Computed values

r²SCAN+rVV10 gives ordered Ba0.25Ca0.75Br2 (R-3m) an electron density of states mass of 1.3 m_e, an effective density of conduction states at 300 K of 3.9e+19 per cm³, a distance to the next conduction band of 0.00 eV, a hole mass of 1.2 m_e, a hole density of states mass of 1.3 m_e and an effective density of valence states at 300 K of 3.8e+19 per cm³. DFT (r2SCAN) gives CsNpBS4 (P21/m) an electron density of states mass of 6.4 m_e, an effective density of conduction states at 300 K of 4.1e+20 per cm³, a distance to the next conduction band of its spin of 0.00 eV, a distance to the conduction bottom of the other spin of 0.83 eV, a hole mass of 2.3 m_e and a hole density of states mass of 4.4 m_e. r²SCAN+U gives BiCu3Co4O12 (Im-3) an electron density of states mass of 5.9 m_e, an effective density of conduction states at 300 K of 3.6e+20 per cm³, a distance to the next conduction band of 0.00 eV, a hole mass of 5.0 m_e, a hole density of states mass of 6.6 m_e and an effective density of valence states at 300 K of 4.3e+20 per cm³. r²SCAN+rVV10 predicts that C18H15ClO4 (P21) has an electron density of states mass of 8.1 m_e, an effective density of conduction states at 300 K of 5.8e+20 per cm³, a distance to the next conduction band of 0.00 eV, a hole density of states mass of 21 m_e, an effective density of valence states at 300 K of 2.3e+21 per cm³ and a distance to the next valence band of 0.00 eV.